Simulation summary

formula	symmetry	case	method	bond length d of the most stretched Au–Au pair at a tensile strain of 7.5% [Å]	bond length d of the most stretched Au–Au pair at a tensile strain of 10% [Å]
hexagonal AuSn	P63/mmc	NiAs prototype, [0001] tensile loading, all other stresses zero	r2SCAN	3.014	3.084